First-principles data

Hf-Pt-Ni-Zn compound HfPtNiZn [F-43m]
functional: PBEsol
B0: 184 GPa

Cd4S2SeTe [I-42m]
functional: SevenNet-l3i5 (machine-learned potential)
B0: 47 GPa

Hf-Zr-Ru-Bi compound HfZrRu2Bi2 [P-4m2]
functional: PET-OMAD-S (machine-learned potential)
B0: 129 GPa

InGa2AlSb4 [Cm]
functional: PET-OMAD-S (machine-learned potential)
B0: 48 GPa

rubidium zinc gallium bromide (RbZnGaBr6) [P312]
functional: PBEsol
B0: 17 GPa

BeMn3Se4 [Cm]
functional: PBEsol
B0: 53 GPa

Ge2ScSbSe5 [R3m]
functional: r2SCAN+rVV10
B0: 32 GPa

lithium silver selenide (LiAgSe) [Cmme]
functional: PBEsol
B0: 35 GPa

Cd2SiGeP4 [I-4]
functional: r2SCAN
B0: 79 GPa

MgGeN2 (magnesium germanium nitride) [I-42d]
functional: SevenNet-0 (machine-learned potential)
B0: 148 GPa

Be2SSe [I-42d]
functional: r2SCAN
B0: 89 GPa

Sn4SiS4Se6 [P3m1]
functional: PET-OMAD-S+D3(BJ) (machine-learned potential)
B0: 44 GPa

TaNbAs2O10 [Amm2]
functional: PBEsol
B0: 101 GPa

barium nickel silver nitride (Ba2NiAgN) [P4/mmm]
functional: PBEsol
B0: 60 GPa

Zr-Pd-Au compound Zr4PdAu [I422]
functional: PBEsol
B0: 136 GPa

Cs2SbOF5 [I4mm]
functional: SevenNet-l3i5 (machine-learned potential)
B0: 12 GPa

Li-Y-Al-In compound Li3Y6Al2In [Immm]
functional: PBEsol
B0: 53 GPa

Ti-W-Au compound Ti3W3Au2 [R32]
functional: PET-MAD-S 1.6 (machine-learned potential)
B0: 196 GPa

CsCaBr2Cl [Cmmm]
functional: PBEsol
B0: 23 GPa

Ta-Rh compound TaRh [P4/nmm]
functional: PBEsol
B0: 235 GPa

In4P3Sb [Amm2]
functional: PET-MAD-S 1.6+D3(BJ) (machine-learned potential)
B0: 60 GPa

BaSrCl4 [P4/nmm], 2 + 2 superlattice
functional: PET-MAD-S 1.6 (machine-learned potential)
B0: 35 GPa

NaSrTeI [R3m]
functional: PBEsol
B0: 19 GPa

ZrNiP [P-6m2]
functional: PBEsol
B0: 189 GPa